DFT results

magnesium oxide (Fm-3m), Sc_Mg center, q = +1, n_def = 1 × 10²⁰ cm⁻³, no scattering by free carriers / r2SCAN + T-matrix and Boltzmann transport (remark: this method missed its lab check on dopants that give free carriers; the defect's scattering is probably a little low) / lattice thermal conductivity at 300 K (free paths limited by boundaries to 20 nm) 18.0 W/(m K) / lattice thermal conductivity at 300 K (free paths limited by boundaries to 100 nm) 29.3 W/(m K) / lattice thermal conductivity at 300 K (free paths limited by boundaries to 1000 nm) 39.9 W/(m K)
wurtzite AlN (P63mc), interstitial P, charge -1, no free-carrier scattering, 1e20 defects/cm³, averaged over directions / r2SCAN + T-matrix and Boltzmann transport (remark: this method missed its lab check on dopants that give free carriers; the defect's scattering is probably a little low) / lattice thermal conductivity at 300 K (free paths limited by boundaries to 20 nm) 24.4 W/(m K) / lattice thermal conductivity at 300 K (free paths limited by boundaries to 100 nm) 43.5 W/(m K) / lattice thermal conductivity at 300 K (free paths limited by boundaries to 1000 nm) 59.8 W/(m K)
3C-silicon carbide (F-43m), Fᵢ center, q = +1, n_def = 1 × 10²⁰ cm⁻³, no scattering by free carriers / PBEsol (partly with r2SCAN force constants) + T-matrix and Boltzmann transport (remark: the same calculation in r2SCAN missed its lab check on dopants that give free carriers; the defect's scattering is probably a little low; may not be converged in the phonon mesh; from a small supercell, whose images affect the defect strongly; rough, as an atom is too loosely held to be harmonic) / lattice thermal conductivity at 300 K (free paths limited by boundaries to 20 nm) 32.1 W/(m K) / lattice thermal conductivity at 300 K (free paths limited by boundaries to 100 nm) 77.7 W/(m K) / lattice thermal conductivity at 300 K (free paths limited by boundaries to 1000 nm) 148 W/(m K)
3C-gallium phosphide, substitutional vanadium on the gallium site, neutral defect with 2 unpaired electrons, concentration 1 × 10²⁰ cm⁻³ / HSE06 (partly with r2SCAN force constants) + T-matrix and Boltzmann transport (remark: the same calculation in r2SCAN missed its lab check; leaves out scattering by the defect's spin or reorientation; from a small supercell, whose images affect the defect strongly) / lattice thermal conductivity at 300 K (free paths limited by boundaries to 20 nm) 7.63 W/(m K) / lattice thermal conductivity at 300 K (free paths limited by boundaries to 100 nm) 18.9 W/(m K) / lattice thermal conductivity at 300 K (free paths limited by boundaries to 1000 nm) 41.8 W/(m K)
monoclinic gallium(III) oxide, In_Ga center, neutral defect on the octahedrally coordinated Ga site, orientation-averaged / PBEsol (partly with r2SCAN force constants) + T-matrix and Boltzmann transport (remark: the same calculation in r2SCAN missed its lab check) / lattice thermal conductivity at 300 K (1e17 defects/cm³) 17.0 W/(m K) / lattice thermal conductivity at 300 K (1e18 defects/cm³) 16.9 W/(m K) / lattice thermal conductivity at 300 K (1e19 defects/cm³) 16.8 W/(m K) / lattice thermal conductivity at 300 K (1e20 defects/cm³) 15.4 W/(m K) / lattice thermal conductivity at 300 K (1e21 defects/cm³) 10.7 W/(m K)
diamond cubic Si (Fd-3m), Ca on Si's site, charge +1, 1 unpaired electron, Ca relaxed off the site, no free-carrier scattering, 1e20 defects/cm³ / r2SCAN + T-matrix and Boltzmann transport (remark: this method missed its lab check on dopants that give free carriers; leaves out scattering by the defect's spin or reorientation; rough, as its spin state depends on the k-points; rough, as an atom is too loosely held to be harmonic; its structure depends on the supercell's size) / lattice thermal conductivity at 300 K (with only the defect's mass change) 152 W/(m K) / lattice thermal conductivity at 300 K (with only the defect's force-constant change) 43.2 W/(m K)
zinc blende aluminum phosphide, Sb_Al center, defect charge +2, carrier-phonon scattering not included / HSE06 (partly with r2SCAN force constants) + T-matrix and Boltzmann transport (remark: the same calculation in r2SCAN missed its lab check on dopants that give free carriers; the defect's scattering is probably a little low) / lattice thermal conductivity at 300 K (1e17 defects/cm³) 105 W/(m K) / lattice thermal conductivity at 300 K (1e18 defects/cm³) 101 W/(m K) / lattice thermal conductivity at 300 K (1e19 defects/cm³) 82.9 W/(m K) / lattice thermal conductivity at 300 K (1e20 defects/cm³) 42.8 W/(m K) / lattice thermal conductivity at 300 K (1e21 defects/cm³) 14.0 W/(m K)
BN (F-43m), zinc atom occupying a boron lattice site, 1E20 defects/cc, defect charge -1, free-carrier scattering off / HSE06 (partly with r2SCAN force constants) + T-matrix and Boltzmann transport (remark: the same calculation in r2SCAN missed its lab check on dopants that give free carriers; the defect's scattering is probably a little low) / lattice thermal conductivity at 300 K (free paths limited by boundaries to 20 nm) 57.7 W/(m K) / lattice thermal conductivity at 300 K (free paths limited by boundaries to 100 nm) 140 W/(m K) / lattice thermal conductivity at 300 K (free paths limited by boundaries to 1000 nm) 241 W/(m K)
sapphire (aluminum oxide), vacant O lattice site, charge state +2, free-carrier scattering neglected, directionally averaged / PBEsol (partly with r2SCAN force constants) + T-matrix and Boltzmann transport (remark: the same calculation in r2SCAN missed its lab check on dopants that give free carriers; the defect's scattering is probably a little low; a lower structure may have been missed; this charge state may not be the stable one) / lattice thermal conductivity at 300 K (1e17 defects/cm³) 36.5 W/(m K) / lattice thermal conductivity at 300 K (1e18 defects/cm³) 36.4 W/(m K) / lattice thermal conductivity at 300 K (1e19 defects/cm³) 35.6 W/(m K) / lattice thermal conductivity at 300 K (1e20 defects/cm³) 30.1 W/(m K) / lattice thermal conductivity at 300 K (1e21 defects/cm³) 16.2 W/(m K)
zinc blende boron arsenide, Naᵢ center, q = +1, n_def = 1 × 10²⁰ cm⁻³, no scattering by free carriers / PBEsol (partly with r2SCAN force constants) + T-matrix and Boltzmann transport (remark: the same calculation in r2SCAN missed its lab check on dopants that give free carriers) / lattice thermal conductivity at 300 K (with only the defect's force-constant change, as if it had no mass) 182 W/(m K)
zinc blende indium arsenide, F_As center, charge state +2, off-center F, free-carrier scattering neglected, defect concentration 1×10²⁰ cm⁻³ / r2SCAN + T-matrix and Boltzmann transport (remark: this method missed its lab check on dopants that give free carriers; the defect's scattering is probably a little low; the host's gap nearly or wholly closes in this functional; rough, as a distortion around the defect is nearly unstable) / lattice thermal conductivity at 300 K (free paths limited by boundaries to 20 nm) 2.21 W/(m K) / lattice thermal conductivity at 300 K (free paths limited by boundaries to 100 nm) 3.48 W/(m K) / lattice thermal conductivity at 300 K (free paths limited by boundaries to 1000 nm) 5.04 W/(m K)
monoclinic ZrO2 (P21/c), Al on Zr's site, charge -1, no free-carrier scattering, 1e20 defects/cm³, averaged over directions / PBEsol (partly with r2SCAN force constants) + T-matrix and Boltzmann transport (remark: the same calculation in r2SCAN missed its lab check on dopants that give free carriers; the defect's scattering is probably a little low; the host's anharmonic force constants fit less well than usual) / lattice thermal conductivity at 300 K (free paths limited by boundaries to 20 nm) 4.66 W/(m K) / lattice thermal conductivity at 300 K (free paths limited by boundaries to 100 nm) 6.71 W/(m K) / lattice thermal conductivity at 300 K (free paths limited by boundaries to 1000 nm) 8.76 W/(m K)
indium gallium zinc oxide (R3m), As_Zn center, ordered cell, q = +1, no phonon-electron scattering, n_def = 1e20 cm⁻³, isotropic average / r2SCAN + T-matrix and Boltzmann transport (remark: this method missed its lab check on dopants that give free carriers; the defect's scattering is probably a little low; the real, disordered material conducts heat much less well) / lattice thermal conductivity at 300 K (with only the defect's force-constant change) 17.7 W/(m K)
monoclinic HfO2 (P21/c), As on O's site, threefold O site, charge -1, As relaxed off the site, no free-carrier scattering, 1e20 defects/cm³, averaged over directions / r2SCAN + T-matrix and Boltzmann transport (remark: this method missed its lab check on dopants that give free carriers; the defect's scattering is probably a little low; the host's anharmonic force constants fit less well than usual) / lattice thermal conductivity at 300 K (with only the defect's force-constant change) 9.57 W/(m K)
diamond (carbon), Cl_C center, -1 charge state with 2 unpaired e⁻, excluding scattering by free carriers / r2SCAN + T-matrix and Boltzmann transport (remark: this method missed its lab check on dopants that give free carriers; leaves out scattering by the defect's spin or reorientation; rough, as it's largely extrapolated to long waves) / lattice thermal conductivity at 300 K (1e21 defects/cm³) 206 W/(m K)
zinc-blende GaAs (F-43m), interstitial Li, charge +1, no free-carrier scattering / HSE06 (partly with r2SCAN force constants) + T-matrix and Boltzmann transport (remark: the same calculation in r2SCAN missed its lab check on dopants that give free carriers; the defect's scattering is probably a little low) / lattice thermal conductivity at 300 K (1e17 defects/cm³) 46.2 W/(m K) / lattice thermal conductivity at 300 K (1e18 defects/cm³) 46.1 W/(m K) / lattice thermal conductivity at 300 K (1e19 defects/cm³) 45.0 W/(m K) / lattice thermal conductivity at 300 K (1e20 defects/cm³) 38.7 W/(m K) / lattice thermal conductivity at 300 K (1e21 defects/cm³) 24.3 W/(m K)
bixbyite In2O3 (Ia-3), Ga on In's site, S6-symmetric In site, neutral, 1e20 defects/cm³ / HSE06 (partly with r2SCAN force constants) + T-matrix and Boltzmann transport (remark: the same calculation in r2SCAN missed its lab check) / lattice thermal conductivity at 300 K (free paths limited by boundaries to 20 nm) 3.72 W/(m K) / lattice thermal conductivity at 300 K (free paths limited by boundaries to 100 nm) 6.11 W/(m K) / lattice thermal conductivity at 300 K (free paths limited by boundaries to 1000 nm) 10.1 W/(m K)
wurtzite zinc oxide (P6₃mc), Nb_Zn center, defect charge +3, conc. 1E20 cm-3, w/o free-carrier scattering, directional avg. / r2SCAN + T-matrix and Boltzmann transport (remark: this method missed its lab check on dopants that give free carriers; the change in the bonds probably reaches beyond the atoms calculated) / lattice thermal conductivity at 300 K (with only the defect's mass change) 45.4 W/(m K)
zinc-blende InP, Er on In's site, neutral, 1e20 defects/cm³ / PBEsol (partly with r2SCAN force constants) + T-matrix and Boltzmann transport (remark: the same calculation in r2SCAN missed its lab check) / lattice thermal conductivity at 300 K (with only the defect's mass change) 32.6 W/(m K) / lattice thermal conductivity at 300 K (with only the defect's force-constant change) 22.6 W/(m K)
α-germanium, O_Ge center, q = -1, S = 1/2, O displaced into an interstitial-vacancy-like configuration, without electron-phonon scattering / r2SCAN + T-matrix and Boltzmann transport (remark: this method missed its lab check on dopants that give free carriers; leaves out scattering by the defect's spin or reorientation; rough, as an atom is too loosely held to be harmonic) / lattice thermal conductivity at 300 K (1e17 defects/cm³) 60.1 W/(m K) / lattice thermal conductivity at 300 K (1e18 defects/cm³) 57.7 W/(m K) / lattice thermal conductivity at 300 K (1e19 defects/cm³) 45.9 W/(m K) / lattice thermal conductivity at 300 K (1e20 defects/cm³) 22.3 W/(m K)
rutile tin dioxide (P4₂/mnm), Si_Sn center, defect charge q = 0, n_def = 1 × 10^20 cm^-3, orientation-averaged / PBEsol (partly with r2SCAN force constants) + T-matrix and Boltzmann transport (remark: the same calculation in r2SCAN missed its lab check) / lattice thermal conductivity at 300 K (with only the defect's mass change) 33.4 W/(m K) / lattice thermal conductivity at 300 K (with only the defect's force-constant change) 33.1 W/(m K)
wurtzite GaN (P63mc), As on Ga's site, neutral, averaged over directions / PBEsol (partly with r2SCAN force constants) + T-matrix and Boltzmann transport (remark: the same calculation in r2SCAN missed its lab check) / lattice thermal conductivity at 300 K (1e17 defects/cm³) 224 W/(m K) / lattice thermal conductivity at 300 K (1e18 defects/cm³) 219 W/(m K) / lattice thermal conductivity at 300 K (1e19 defects/cm³) 187 W/(m K) / lattice thermal conductivity at 300 K (1e20 defects/cm³) 101 W/(m K) / lattice thermal conductivity at 300 K (1e21 defects/cm³) 37.1 W/(m K)
beta-silicon nitride, C_N center, site: N 2c (3-fold axis), charge state: -1, 1E20 defects/cc, w/o free-carrier scattering, directional avg. / r2SCAN + T-matrix and Boltzmann transport (remark: this method missed its lab check on dopants that give free carriers; the change in the bonds probably reaches beyond the atoms calculated; this method makes the pure crystal's conductivity far too high) / lattice thermal conductivity at 300 K (with only the defect's mass change) 203 W/(m K)